Computed values

We ran DFT-r2SCAN on Zn9C8H12Cl18 (C2, #5) and found that its density is 2.51 g/cm^3, its E_compound − E_competing phases is 22 meV atom⁻¹ and its cohesive energy of the solid is 3.53 eV per atom.

When MgFeV2O8 (P-1) is calculated with r²SCAN+U, the atomic volume is 11.8 Å³/atom.

When CsNi2Te3 (R-3m, #166) (compare: mixture) is calculated with PBEsol against the same mixture relaxed again, the formation energy with respect to competing phases (PBEsol) is 46 meV atom⁻¹.

When As2SeS2 (C2/m, #12) is calculated with G0W0@r²SCAN (with r²SCAN's spin-orbit coupling added), the calculated G0W0+SOC direct band gap is 1.61 eV and the calculated ΔE_g (direct minus fundamental, SOC-corrected G0W0) is 0.20 eV.